DFT results

Crystal & Symmetry & Theory & Remark & Result & experiment \\
\hline
Tm₂CdS₄ thiospinel & - & r²SCAN & 4f levels left out & computed minimum direct band gap 1.61 eV & optical gap = 2.4 eV (spinel, approximate, optical absorption) \\
KNa2PuO5 & Immm & r²SCAN & - & hole effective mass along the b axis 3.1 m0; m*_h,a 7.4 m0; hole effective mass along the c axis 8.4 m0 & - \\